Zn(NH3)CN2 in Pna2_1 by G0W0 from r2SCAN (with r2SCAN's spin-orbit coupling added) => calculated least direct gap by G0W0 with spin-orbit coupling 5.53 eV, calculated excess of the least direct gap over the band gap by G0W0 with spin-orbit coupling 0.00 eV
Br1 F7 Sb1 Ta1 in P1 by r2SCAN+rVV10 => formation energy -2.83 eV per atom
Ca1 Li1 Sb1 in P4/nmm by r2SCAN+rVV10 => magnetic moment 0.00 μB per atom
double perovskite Ba2ZnMoO6 by r2SCAN with independent particles and HSE06's gap => electronic permittivity by independent particles 5.05, Abbe number 17.5, spread of the onset of absorption between polarisations 0.00 eV, absorption coefficient at 589 nm 0.00 per μm
F4 Fe1 I1 Tl2 in P4/mmm by r2SCAN => magnetic moment 0.00 μB per atom
NbOBr2 in C2, gap: HSE06, wavelength: 589, thickness: 500 by r2SCAN+rVV10 => calculated Kane energy of the transition across the least direct gap 0.00 eV
Be16 C9 U1 in R-3m, wavelength: 633, thickness: 10 by r2SCAN (remark: only rough, in a semimetal) => ratio of the second-greatest to the greatest of the three principal plasma energies 1
K2W4O13 in P6 by r2SCAN => formation energy -2.37 eV per atom
Ba1 Bi2 Zn2 in I4/mmm by HSE06, intrinsic part, bands filled at 300 K => spin Hall conductivity in HSE06 21 ħ/e S/cm, spin Hall conductivity in HSE06 with the spin along its own flow 166 ħ/e S/cm
Ag3 O1 Ti3 in P4/mmm by phonons alone in PBEsol, at 300 K => mean free path of electrons at 300 K 15.1 nm
delafossite CoPtO2 by r2SCAN+U => formation energy -1.01 eV per atom
Cu1 Nb10 Ti1 in P4mm by linear response in PBEsol => electron-phonon coupling λ 1.23
Al2 Ga1 N3 in P3m1, temperature: 300 by Boltzmann equation in PET-MAD (on a structure that the potential relaxed and DFT didn't) => free path beyond which half of the heat is carried at 300 K by the Boltzmann equation in a learned potential 174.8 nm
H2 Li1 Rh1 in R-3m by r2SCAN => phonon-limited resistivity at 300 K along the best direction in r2SCAN 11.79 μΩ cm
SrHgSn in P63mc by r2SCAN+rVV10 => formation energy -0.67 eV per atom
Cs4 I6 Mg1 in R-3c by r2SCAN => formation energy -1.64 eV per atom
CeNF in R-3m by r2SCAN+rVV10 => magnetic moment 0.00 μB per atom
Ge1 La2 Ni4 P3 in P4mm by r2SCAN => magnetic moment 0.00 μB per atom
B1 F1 O3 Pb2 in Cm by HSE06 (remark: without LO-TO splitting) => highest zone-center phonon 1286 cm⁻¹
TlPt2Se3 in R-3m by r2SCAN+rVV10 (remark: without LO-TO splitting) => highest zone-center phonon 223 cm⁻¹
CsCl-type CaPd in Pm-3m by r2SCAN => formation energy -0.66 eV per atom
TlGeBrCl2 in Cm by r2SCAN+rVV10 => static dielectric constant 26.7
InTeCl in Pnnm by HSE06 => calculated least direct gap 2.45 eV
Co1 Si2 Ta2 in Immm by PBE => density 11.24 g/cm³, energy above competing phases 13 meV/atom, cohesive energy 6.73 eV/atom, states at Fermi level 0.57 per eV per atom